Computed values

Cr3SnGe2 [P6/mmm]; optB86b-vdW; formation energy 0.1 eV/atom
Ta3Ge4Si2 [C222]; DFT-LDA (remark: doubtful: it includes the strain energy of another functional's geometry); formation energy -0.4 eV/atom